DFT results

r²SCAN gives a (0001)-oriented Cs₂TiSnW₂O₈(AsO₄)₂ surface (P3) (remark: may be polar) a γ_surf of 0.31 J m⁻².

r²SCAN gives a (1 0 0)-oriented Hf₃NbN₄ surface (Pm3̄m) a γ_surf of 1.62 J m⁻².

r2SCAN+rVV10 predicts that a (0001)-oriented Zr₂Al₄C₅ surface (R3̄m) has a γ_surf of 1.38 J m⁻².

r²SCAN gives a (4 0 1̄)-oriented Ra₂SiO₄ surface (C2/m) a γ_surf of 0.46 J m⁻².

GGA-PBEsol predicts that a (1 0 2)-oriented silicon dioxide surface (P4̄) (remark: may be polar) has a γ_surf of 1.16 J m⁻². Experiment gives SiO2 (phase not stated) a mean surface energy of 0.287 J/m².

r2SCAN+rVV10 gives a (0 1 1)-oriented thionyl difluoride surface (P2₁/c) (remark: perhaps lowered by a distortion) a γ_surf of 0.18 J m⁻².

r2SCAN+rVV10 predicts that a (101̄2)-oriented Rb₂Na₂Sn₂Sb₂BrCl surface (P3̄m1) has a γ_surf of 0.44 J m⁻².

r²SCAN gives a (3 2 2)-oriented CuBeSi₃As₅ surface (P1) (remark: may be polar) a γ_surf of 0.90 J m⁻².

r²SCAN gives a (101̄7)-oriented W₃N surface (R3̄c) a γ_surf of 2.77 J m⁻².

r²SCAN gives a (0 0 1)-oriented Cs₂LiTaO₄ surface (Fddd) a γ_surf of 0.17 J m⁻².

r²SCAN gives a (3 0 1)-oriented Pb₂Bi₂Ti₄O₁₃ surface (Imm2) a γ_surf of 0.71 J m⁻².

r²SCAN predicts that a (1 1 2)-oriented HfZrIr₂Sb₂ surface (P4̄m2) has a γ_surf of 1.78 J m⁻².